Simulation summary

orthorhombic molybdenum diphosphide (MoP2) (#36); N12; electronic density of states near the Fermi level (within about 0.4 eV) 0.193 states/eV per atom
monoclinic Zr4Nb2C3N3 (#12), neutral carbon-on-nitrogen antisite defect (site 1 of 2), periodic cell with 36 atoms; DFT-PBEsol; electronic density of states near the Fermi level (within about 0.4 eV) 0.278 states/eV per atom
orthorhombic TaW3N4 (#25), neutral nitrogen vacancy (site 3 of 4), periodic cell with 32 atoms; DFT-PBEsol; electronic density of states near the Fermi level (within about 0.4 eV) 0.417 states/eV per atom
La4Ge2As (I-42d), Al substituting for Ge, 1 in 8; r2SCAN+SOC; electronic density of states near the Fermi level (within about 0.4 eV) 0.699 states/eV per atom
Zr2Pd3NiAl2 (P3m1); hybrid DFT (HSE06); electronic density of states near the Fermi level (within about 0.4 eV) 0.456 states/eV per atom
1T-TiTe2 (P-3m1), Sc substituting for Ti, 1 in 9; HISS; electronic density of states near the Fermi level (within about 0.4 eV) 0.148 states/eV per atom
monoclinic Hf3BSe3 (#11), neutral boron-on-selenium antisite defect (5-fold site), periodic cell with 28 atoms; TM (remark: doubtful: the average over energy may be far from the value at the Fermi level itself, and can even change the other way); electronic density of states near the Fermi level (within about 0.4 eV) 0.257 states/eV per atom
trigonal ZrNb2MoN4 (#156); DFT (LDA); electronic density of states near the Fermi level (within about 0.4 eV) 0.373 states/eV per atom
monoclinic HfCu8In3 (#8), tin on the indium site (next to 12 Cu, 3 Hf and 1 In), 1 of 9 replaced; DFT-PBEsol; electronic density of states near the Fermi level (within about 0.4 eV) 0.312 states/eV per atom
TaSn3S7Se (P3m1), neutral Se-on-Sn antisite (site 3 of 3), 36-atom cell; HSE06+D3(BJ); electronic density of states near the Fermi level (within about 0.4 eV) 0.152 states/eV per atom
cubic Ti3Te (#223), neutral tellurium vacancy, periodic cell with 32 atoms; DFT (r2SCAN); electronic density of states near the Fermi level (within about 0.4 eV) 1.308 states/eV per atom
trigonal SnSb11 (#156), gallium on the tin site, 1 of 4 replaced; DFT (r2SCAN); electronic density of states near the Fermi level (within about 0.4 eV) 0.236 states/eV per atom
orthorhombic Ca2AgGa3Al4 (#21), silicon on the gallium site (4-fold site), 1 of 9 replaced; rMS-RPBEl; electronic density of states near the Fermi level (within about 0.4 eV) 0.259 states/eV per atom
tetragonal V5W11 (#123), neutral tungsten vacancy (site 3 of 4), periodic cell with 32 atoms; v2-sregTM; electronic density of states near the Fermi level (within about 0.4 eV) 0.673 states/eV per atom
tetragonal Sc3Rh2Ag (#123); BLYP; electronic density of states near the Fermi level (within about 0.4 eV) 0.681 states/eV per atom
monoclinic ordered Ta0.25Nb0.75Al3 (#10), nickel on the aluminum site (site 1 of 6), 1 of 24 replaced; DFT-PBEsol; electronic density of states near the Fermi level (within about 0.4 eV) 0.370 states/eV per atom; spin polarization near the Fermi level -5.75 %; net spin magnetisation per cell 0.561 μ_B; maximum atom-resolved spin moment 0.281 μ_B